{"compound": "(3-2-12) ZnTi₃O₇ surface", "space_group": "R3", "method": "r²SCAN", "specific surface energy [J m⁻²]": 1.0}
{"compound": "Gd₂HfO₅", "space_group": "Cmcm", "method": "Boltzmann equation in the hybrid HSE06", "remark": "without scattering by spins", "κL,max/κL,min at 300 K (HSE06, BTE)": 1.66, "κL along the lowest-κ direction at 300 K (HSE06, BTE) [W m⁻¹ K⁻¹]": 7.14, "HSE06-BTE ⟨κl⟩ at 300 K [W m⁻¹ K⁻¹]": 9.73, "average lattice thermal conductivity at 300 K for a grain size of 20 nm (HSE06) [W m⁻¹ K⁻¹]": 3.6}